DFT results

peroxide O-O dimer (self-trapped holes, defect charge +2) in amorphous In-Ga-O (3:1 In:Ga), charge +2, as a peroxide ion, with O bonded to In at 2.16 Å, In at 2.22 Å, In at 2.51 Å, and O bonded to Ga at 1.97 Å, In at 2.11 Å / r2SCAN (remark: a learned potential made the glass) / interatomic distance in the O–O bond 1.455 Å / highest harmonic vibrational frequency of the defect atoms (host fixed) 912 cm⁻¹ / mean QTAIM charge of those O atoms -0.70 e